Computed values

CuAl (P4/mmm) by DFT (r2SCAN) => density of states within about 0.2 eV of the Fermi level 0.274 states/eV per atom
Zr2TaTiSe8 (zirconium tantalum titanium selenide), 2D sheet by DFT (LDA) (remark: doubtful) => density of states within about 0.2 eV of the Fermi level 0.357 states/eV per atom
Th3Si2 (thorium silicide) (P4/mbm), cell parameters taken from Th3Ge2 by DFT (r2SCAN) => density of states within about 0.2 eV of the Fermi level 0.806 states/eV per atom
Cu3Zn3P4 (P-43m) by DFT (PBEsol) => density of states within about 0.2 eV of the Fermi level 0.392 states/eV per atom
PtCu intermetallic (I41/amd) by DFT (PBEsol) => density of states within about 0.2 eV of the Fermi level 0.830 states/eV per atom, mean Fermi velocity 2.785 10⁵ m/s
Hf2ZrTi2N5 (hafnium zirconium titanium nitride) (R-3m), +1.5% [0001] uniaxial strain by DFT (r2SCAN) => density of states within about 0.2 eV of the Fermi level 0.389 states/eV per atom
NbMoN2 (niobium molybdenum nitride) (P-3m1), (10-10) biaxial strain, ε = -1% by DFT (PBEsol) => density of states within about 0.2 eV of the Fermi level 0.376 states/eV per atom, mean Fermi velocity 6.180 10⁵ m/s, energy relative to the unstrained cell 4.891 meV/atom, mean in-plane stress, positive in tension -7.431 GPa
antiperovskite Cu3NPd by DFT (PBE) => density of states within about 0.2 eV of the Fermi level 0.106 states/eV per atom, shear modulus (Hill average) 61.77 GPa, Young's modulus (Hill average) 165.2 GPa, elastic constant C11 276.8 GPa, elastic constant C12 114.5 GPa, elastic constant C44 51.43 GPa